PbZrO3 (lead zirconate) (Amm2) / mBJ / calculated band gap: 3.78 eV
In2NAs (R3m), -1% strain applied along the [0001] axis / GGA-PBEsol / calculated band gap: 0.00 eV
Bi3Au (P4/mmm), under 2 GPa pressure / r2SCAN+D3(BJ) / calculated band gap: 0.00 eV
hexagonal lithium antimonide, under 4.5 GPa pressure / HSE06@PBE / calculated band gap: 0.69 eV; vs experimental value: Li3Sb (α, Na3As type, P63/mmc) at ambient pressure: band gap 1.0 eV (thermal gap, approximate)
Al2CuPd4Li (R-3m), fixed LiPd4AgAl2 cell / GGA-PBE / calculated band gap: 0.00 eV
WTiNa2O6 (R3) / HSE06 / calculated band gap: 3.45 eV
Sn4CdS5 (I4/mmm) / GGA-PBE / calculated band gap: 0.00 eV
Y3In5N8 (Cmm2), +2.4% biaxial strain in the (001) plane / HSE06@PBE / calculated band gap: 1.68 eV
GeTi3O8 (P-4m2), on the lattice of HfTi3O8 / GGA-PBE / calculated band gap: 2.02 eV
zinc-blende GaAs (F-43m) / GW (G₀W₀@PBE) / calculated band gap: 0.95 eV; vs experimental value: band gap 1.43 eV (bulk)
Mn2NCl (R-3m) / HSEsol (remark: not the ground state) / calculated band gap: 0.00 eV
GeO2 (germanium dioxide) (P42/nmc) / HSE06 / calculated band gap: 3.91 eV; vs experimental value: GeO2 (amorphous): optical gap 5.63 eV
spinel CuGa2O4 (Fd-3m) / r²SCAN / calculated band gap: 0.00 eV; vs experimental value: CuGa2O4 (amorphous): optical gap 3.59 eV (film, as-deposited by RF sputtering, not crystallized, Tauc plot)
ZrO2 (zirconia) (P42/nmc), biaxial ε∥ = +1%, (110) plane / HSE06@PBE / calculated band gap: 6.08 eV; vs experimental value: unstrained ZrO2 (tetragonal, P42/nmc): band gap 5.8 eV
Hf2LaKO6 (P4/mmm) / PBE0@PBE / calculated band gap: 5.95 eV
Na2TiCl6 (sodium hexachlorotitanate) (Fm-3m) / GW (G₀W₀@PBE) / calculated band gap: 4.48 eV
VWS2Se2 (P3m1), biaxial ε∥ = +2%, (0001) plane / PBE+rVV10L / calculated band gap: 0.00 eV
Zr2WVO8 (Cmmm) / r²SCAN / calculated band gap: 0.00 eV
ordered Ga0.5Al0.5As0.5Sb0.5 (P3m1), biaxial ε∥ = -2%, (0001) plane / HSE06 / calculated band gap: 1.03 eV
ordered TiS0.5Se0.75Te0.75 (P3m1), fixed Mo4S2Se3Te3 cell / optB88-vdW / calculated band gap: 0.00 eV
LiAsF6 (lithium hexafluoroarsenate) (R-3), biaxial ε∥ = +0.8%, (0001) plane / r²SCAN / calculated band gap: 6.54 eV
In2AlP2Sb (Imm2), +1.5% biaxial strain in the (100) plane, other dimensions held / GGA-PBE / calculated band gap: 0.00 eV
Al2GaSb3 (P3m1), under 3 GPa pressure / GW (G₀W₀@PBE) / calculated band gap: 1.27 eV
PbBaPI (Pmm2) / GGA-PBE (remark: doubtful: the gap is so narrow that the bands may be crossed or inverted) / calculated band gap: 0.08 eV
ordered Ge0.1Si0.9 (I-4m2) / GGA-PBEsol / calculated band gap: 0.40 eV
cubic zinc sulfide, +1.5% strain along [111], no Poisson relaxation / GW (G₀W₀@PBE) / calculated band gap: 3.23 eV; vs experimental value: unstrained ZnS (zincblende, F-43m): band gap 3.54 eV (300 K, direct)
CaTiO3 (calcium titanate) (R3m), fixed SrTiO3 cell / GW (G₀W₀@LDA) / calculated band gap: 4.17 eV; vs experimental value: unstrained CaTiO3 (perovskite, Pnma): band gap 3.56 eV
FeI2, sheet / HSE06 / calculated band gap: 0.00 eV
NiCoSi2 (Pmm2) / AM05 / calculated band gap: 0.00 eV
zincblende mercury selenide / PBE0 / calculated band gap: 0.66 eV; vs experimental value: band gap 0.0 eV (zero-gap material)
wolframite-type magnesium tungstate (P2/c), biaxial ε∥ = -1%, (010) plane / GGA-PBEsol / calculated band gap: 3.30 eV; vs experimental value: unstrained MgWO4 (wolframite, P2/c): band gap 4.06 eV (direct, optical absorption)
In5GaSe5S (P3m1), +1.5% uniaxial strain along [1-100] / PBEsol+D3 / calculated band gap: 0.18 eV